Computed values

We ran LDA on a neutral Te self-interstitial in Sb₂SSeTe (R3m, #160) (35-atom supercell, elemental reference states) (remark: doubtful: it includes the strain energy of another functional's geometry) and found that its ΔEf is 1.83 eV.
When the neutral O interstitial in FeAl₆ (Cmcm, #63) (supercell of 28 atoms, under aluminum-rich conditions) is calculated with revTPSS (remark: doubtful: it includes the strain energy of another functional's geometry), the ΔEf is -2.18 eV.
We ran PBE on neutral antisite Na on the Nb sublattice (site 2 of 2) in NaLiNb₂O₆ (R3, #146) (40-atom supercell, elemental reference states) (remark: doubtful: it includes the strain energy of another functional's geometry) and found that its ΔEf is 12.54 eV.
When a neutral Pb vacancy in PbSiGe2 (Pmn21) (32-atom cell, from the pure elements) is calculated with PBE, the ΔEf is 1.32 eV.
We ran PBE on neutral antisite Mo on the Cr sublattice in MoCrC₂ (P6₃/mmc, #194) (32-atom supercell, elemental reference states) (remark: doubtful: it includes the strain energy of another functional's geometry) and found that its ΔEf is 0.19 eV.
When a neutral Ge-on-Mo antisite in WMoGeSi3 (P4mm) (24-atom cell, from the pure elements) is calculated with PBE (remark: doubtful: it includes the strain energy of another functional's geometry), the ΔEf is 5.74 eV.
When a neutral vacancy on the K sublattice in K₂MgZnF₆ (Fm3̄m, #225) (30-atom supercell, elemental reference states) is calculated with revPBE+D3 (remark: doubtful: it includes the strain energy of another functional's geometry), the ΔEf is 7.72 eV.
When a neutral Si vacancy (site 3 of 4) in SnSi4C3Ge2 (Cm) (30-atom cell, from the pure elements) is calculated with WC (remark: doubtful: it includes the strain energy of another functional's geometry), the ΔEf is 4.88 eV.
When a neutral B interstitial in hcp Au (P63/mmc) (36-atom cell, from the pure elements) is calculated with PET-OMat-S (machine-learned potential), the ΔEf is 1.26 eV.
We ran MACE-MPA-0 (machine-learned potential) on a neutral As self-interstitial in GaAs (I4̄m2, #119) (-3% biaxial (001) strain, 32-atom supercell, As-rich conditions) and found that its ΔEf is 3.05 eV.
We ran LDA on neutral antisite Al on the In sublattice in ordered In₀.₅Al₀.₅Sb (P4̄m2, #115) (32-atom supercell, elemental reference states) (remark: doubtful: it includes the strain energy of another functional's geometry) and found that its ΔEf is -0.08 eV.
We ran LDA on a neutral vacancy on the Pb sublattice in α-PbO (supercell of 32 atoms, under oxygen-rich conditions) and found that its ΔEf is 1.47 eV.
We ran MACE-MPA-0+D3(BJ) (machine-learned potential) on a neutral vacancy on the Se sublattice (site 2 of 2) in ordered SnS₁.₅Se₀.₅ (Cm, #8) (24-atom supercell, elemental reference states) and found that its ΔEf is 1.54 eV.
We ran PBEsol on neutral antisite Se on the W sublattice in WMoSe₃Te (P3m1, #156) (24-atom supercell, elemental reference states) (remark: doubtful: it includes the strain energy of another functional's geometry) and found that its ΔEf is 3.51 eV.
When a neutral Nb vacancy in NbGe2 (P3212) (27-atom cell, Nb-rich) is calculated with MS2 (remark: doubtful: it includes the strain energy of another functional's geometry), the ΔEf is 3.14 eV.
When a neutral vacancy on the Sc sublattice in YSc₃B₈ (P6/mmm, #191) (24-atom supercell, elemental reference states) is calculated with LDA (remark: doubtful: it includes the strain energy of another functional's geometry), the ΔEf is 5.75 eV.